Computed values

r2SCAN with HSE06 band edges + a hydrogenic model with r2SCAN's band mass predicts that the Kᵢ defect in zinc-blende AlAs [F-43m, #216] (under the most favourable growth conditions for the dopant, Δμ_K = -0.69 eV relative to the elemental phase) (remark: a lower state may be missing; not checked against measurements) has a formation energy with Fermi level at valence band top (charge 0) of 4.39 eV.